Calculated properties

We ran r²SCAN+rVV10 on the reaction N2H4(g) + H* → N2H3* + H2(g) (exchange with a surface group; the molecule's H atom bonds to the surface group's H atom, and the rest of the molecule stays on the surface) at a surface Ga atom on otherwise adsorbate-free GaN(11-20) (1.14 nm² surface cell) (remark: charges from the smooth valence density) and found that its Bader charge on the reacting Ga atom in the transition state is 1.55 e and its Bader charge on the reacting N atom in the transition state is -0.88 e.